DFT results

r²SCAN+rVV10 predicts that NaBi in P4/mmm has a density of electronic states g(E) within roughly 0.2 eV on either side of the Fermi level of 0.345 states/eV per atom and a Fermi velocity averaged over the Fermi surface of 11.21 10⁵ m/s.
GGA-PBEsol gives HfTi2N3 in Immm a density of electronic states g(E) within roughly 0.2 eV on either side of the Fermi level of 0.393 states/eV per atom.
DFT-LDA predicts that a (010)-oriented B27 TiSi surface (3.6 Å thin film) has a density of electronic states g(E) within roughly 0.2 eV on either side of the Fermi level of 0.894 states/eV per atom.
rSCAN gives the (0001) surface of hcp Li in P63/mmc (5.1 Å film) a density of electronic states g(E) within roughly 0.2 eV on either side of the Fermi level of 0.502 states/eV per atom.
GGA-PBE gives a (010)-oriented TiMo2 surface in Fmmm (6.9 Å thin film) a density of electronic states g(E) within roughly 0.2 eV on either side of the Fermi level of 1.400 states/eV per atom.
r²SCAN gives a (001)-oriented PdSi surface in P213 (9.7 Å thin film) a density of electronic states g(E) within roughly 0.2 eV on either side of the Fermi level of 0.331 states/eV per atom.
r²SCAN gives a (111)-oriented L12 PtCu3 surface (4.3 Å thin film) (remark: doubtful) a density of electronic states g(E) within roughly 0.2 eV on either side of the Fermi level of 0.426 states/eV per atom.
revPBE predicts that the (110) surface of B2 ScCu in Pm-3m (9.2 Å film) has a density of electronic states g(E) within roughly 0.2 eV on either side of the Fermi level of 0.989 states/eV per atom.
DFT-LDA gives CuSnO2 in P4mm a density of electronic states g(E) within roughly 0.2 eV on either side of the Fermi level of 0.443 states/eV per atom.
r²SCAN gives α-ZrSi in Pnma a density of electronic states g(E) within roughly 0.2 eV on either side of the Fermi level of 0.230 states/eV per atom.
DFT-LDA gives an atomically thin sheet of Sb3GaSe4Te2 in Cm (N = 2 layers) a density of electronic states g(E) within roughly 0.2 eV on either side of the Fermi level of 0.100 states/eV per atom.
r²SCAN gives the (101) surface of KFe2As2 in I4/mmm (3.6 Å film) a density of electronic states g(E) within roughly 0.2 eV on either side of the Fermi level of 0.519 states/eV per atom and an electron spin polarization in an energy window around EF of -68.78 %.
GGA-PBE predicts that a (10-10)-oriented NiPt surface in R-3m (4.7 Å thin film) has a density of electronic states g(E) within roughly 0.2 eV on either side of the Fermi level of 1.801 states/eV per atom, an electron spin polarization in an energy window around EF of -61.81 % and a maximum spin magnetic moment on a single atom of 0.899 μ_B.
GGA-PBEsol predicts that a (10-10)-oriented slab of CaLi2 (approximately 11 Å thick) has a density of electronic states g(E) within roughly 0.2 eV on either side of the Fermi level of 0.768 states/eV per atom.
DFT-LDA gives a (100)-oriented BaAgNiP2 surface in I-4m2 (8.2 Å thin film) a density of electronic states g(E) within roughly 0.2 eV on either side of the Fermi level of 0.613 states/eV per atom.
GGA-PBE predicts that the (001) surface of GaBi in P4/nmm (4.7 Å film) (remark: doubtful) has a density of electronic states g(E) within roughly 0.2 eV on either side of the Fermi level of 0.367 states/eV per atom.